Calculations on Bi4SSe5 in C2/m with PET-OMat-S (machine-learned potential) yield a min. optical phonon freq. at Γ (imag. as negative) of -39.74 cm^-1. With PET-OMat-S (machine-learned potential), we obtain for TaW2AlC2 in P63/mmc a min. optical phonon freq. at Γ (imag. as negative) of 40.73 cm^-1. Calculations on tetragonal CaTiO3 in I4/mcm (-0.75% uniaxial strain along [110]) with MACE-MPA-0 (machine-learned potential) yield a min. optical phonon freq. at Γ (imag. as negative) of -114.2 cm^-1. Calculations on La4Au3Li in Pmm2 with GGA-PBEsol yield a min. optical phonon freq. at Γ (imag. as negative) of 12.30 cm^-1. Calculations on CaLaInSn in Amm2 with GGA-PBEsol yield a min. optical phonon freq. at Γ (imag. as negative) of 65.47 cm^-1. Calculations on Ti5Ir in C2/m with GGA-PBEsol yield a min. optical phonon freq. at Γ (imag. as negative) of 80.52 cm^-1. Calculations on HfFeCoIn in F-43m (on the lattice of TiFeCoIn) with GGA-PBEsol yield a min. optical phonon freq. at Γ (imag. as negative) of 196.2 cm^-1. With SevenNet-0 (machine-learned potential), we obtain for Nb6C5P in P-31m a min. optical phonon freq. at Γ (imag. as negative) of 45.62 cm^-1.